Within HSE06 on r2SCAN geometries, an O atom (bonded to 1 In and 2 Ga; 3.07 Å from the defect) (the higher in coupling of 2 such) at interstitial H (charge -1; as H on metal; nearest metals Ga at 1.5 Å, In at 2.3 Å, Ga at 3.2 Å, In at 3.3 Å and Ga at 3.3 Å) in amorphous In-Ga oxide (In:Ga = 1:1) (remark: such values missed their lab check; a learned potential made the glass; usually not the lowest form at this charge) is found to have a NQCC C_Q for ¹⁷O of 5.33 MHz. Within HSE, Ge on Se's site in MgZn7Se8 (F-43m) (an ordered alloy, on the 16e site with 4 Zn neighbours at a mean 2.47 Å, with the pure elements as reservoirs) (remark: not checked against measurements) is found to have an E_form at the VBM (q = -1) of 5.61 eV and an E_form at the VBM (q = -2) of 7.76 eV. Within GGA-PBEsol, Sn on the Ti site at the (113) twin boundary in C54 TiSi2 (area per solute 0.72 nm², axis convention a < b < c) (remark: not checked against measurements; the fracture surfaces are metastable) is found to have a Rice-Wang ΔW_sep per solute, most favorable free-surface site on either side of the fracture (< 0 embrittling) of -2.51 eV. Within rev-vdW-DF2, CH3CHOH adsorbed on Mo(110) precovered with 1.7 PhEt per nm² (1.75 nm² cell, PhEt: ethylbenzene) (remark: the search may have missed a lower arrangement of the layer) is found to have an O–H bond length in the adsorbate of 0.98 Å. Cl_i in Nb2N (P-31m) (another low-energy site, Cl takes the site of one N and kicks it out, Cl with 6 Nb neighbors and 0.04 Å from the nearest ideal N site, host N off-lattice) was studied in r2SCAN+rVV10 on rescaled r2SCAN geometries (remark: not checked against measurements; the lowest interstitial has a host atom off its site, which may take a high barrier to reach), where its relative energy E_rel with respect to the site most favoured by r2SCAN (Cl with 6 Nb and 1 N neighbours, host N pushed off its lattice site, no zero-point correction) equals 0.02 eV. Within r²SCAN, a Ga atom (with a share of the trapped electrons; neighbours O at 1.87, 1.88 and 1.91 Å; nearest metal Ga at 2.40 Å; 3.31 Å from the defect) at interstitial H (charge -1; as a hydroxyl; nearest metals Ga at 2.3 Å, Ga at 2.3 Å, Ga at 2.4 Å, Ga at 2.5 Å and Ga at 2.9 Å) in amorphous Ga2O3 (remark: not checked against measurements; a learned potential made the glass; metals trap two of the electrons; includes a lasting rearrangement of the glass; without the cell's charged background, about 0.2 eV higher per unit of positive charge; with the core hole its sign may differ) is found to have an initial-state Ga 1s core-level binding energy shift relative to the Ga average in the defect-free film of -0.22 eV and an initial-state gallium 1s core-electron binding energy minus that of the same atom without the defect of 0.10 eV. Within DD-PBE0 on HSE06 geometries, the Fe_Ga-As_N complex in GaN (charge -1, spin 2, about C1 symmetry, nucleus: Ga with 4 N at 1.94 to 1.95 Å, 4.64 Å from the atom with the most spin) is found to have a ⁶⁹Ga quadrupole coupling constant of 1.73 MHz and a spin-up minus spin-down electron count in the atom's Voronoi cell of 0.009 electrons. The reaction O-SiHMe2* + H2O → O-SiMe2(OH)* + H2 (co-reactant's ligand exchange; following O-H* + SiH2Me2 → O-SiHMe2* + H2; the grafted Si is bonded to one O of the surface) on (101)-oriented alpha-cristobalite SiO2 with a silanol number of 4.9 OH/nm2 (all single silanols) (1.63 nm² supercell) was studied in transition-state theory on rev-vdW-DF2//r2SCAN+rVV10 (remark: r2SCAN+rVV10 missed its lab check on barriers), where its decadic logarithm of the rate of passage over the barrier (s⁻¹ per empty site) starting from gas at 1 Torr and 100 °C equals -9.9, its decadic logarithm of the rate of passage over the barrier (s⁻¹ per empty site) starting from gas at 1 Torr and 200 °C equals -7.8, its decadic logarithm of the rate of passage over the barrier (s⁻¹ per empty site) starting from gas at 1 Torr and 300 °C equals -6.5, its decadic logarithm of the rate of passage over the barrier (s⁻¹ per empty site) starting from gas at 1 Torr and 400 °C equals -5.5, its log10 of the first-order rate constant in s⁻¹ for barrier crossing from the adsorbed state at 100 °C equals -7.7 and its log10 of the first-order rate constant in s⁻¹ for barrier crossing from the adsorbed state at 200 °C equals -4.0. Within HISS, interstitial N atom in the vicinity of the SiO2/Si3N4 interface (depth of 1.7 Å in amorphous SiO2 from interface 1, 3 Si neighbor(s) in charge state +1, 2 Si neighbor(s) in charge state -3) (remark: one site in one model; includes a wider rearrangement of the stack; the defect moves or rebonds away from this site; not converged with the cell's size; its depth differs with its charge; the same calculation in HSE06 missed its lab check) is found to have a thermodynamic transition level ε(0/-1) relative to the valence band maximum of amorphous Si3N4 of 1.45 eV and a thermodynamic transition level ε(-1/-3) relative to the valence band maximum of amorphous Si3N4 of 2.28 eV. polar orthorhombic (Pca21) Hf0.5Zr0.5O2 with Ag on 6.25% of the cation sites and compensating vacancies on 4.69% of the O sites (stress-free, one quasi-random Hf15Zr15Ag2O61 cell, uniform polarization reversal through the tetragonal structure) was studied in HSE06 on r2SCAN+rVV10 geometries (remark: the tetragonal structure is distorted), where its calculated band gap Eg (at the transition state) equals 4.2 eV. Within HISS, interstitial H near the interface of HfO2/SiO2 on Si0.5Ge0.5(001) strained to Si (0.6 Å into the amorphous SiO2 from interface 1, the upper (001) face of Si0.5Ge0.5 against SiO2, bonded to 1 Ge + 1 Si at charge +1, bonded to 1 Si at charge -1, Fermi level at the VBM of Si0.5Ge0.5, against H2 molecules) (remark: one site in one model; its depth differs with its charge; not checked against measurements) is found to have an E^f (q = +1) of 0.79 eV. F on O's site next to Sc on Hf's site in HfO2 (Pca21) (charge +1, spin 1/2, on the O site with 3 Hf at a mean 2.10 Å, about C1 symmetry, nucleus: Sc with 6 O at 2.08 to 2.27 Å and 1 F at 2.15 Å, part of the defect, 2.27 Å from the atom with the most spin) was studied in DD-PBE0 on HSE06 geometries (remark: transition-metal guests' couplings missed their lab check; a lower, rearranged state exists; the electron may be partly the host's own), where its Fermi contact hyperfine coupling of ⁴⁵Sc equals -8.34 MHz and its anisotropic hyperfine constant b of ⁴⁵Sc (A∥ = a + 2b) equals 0.89 MHz.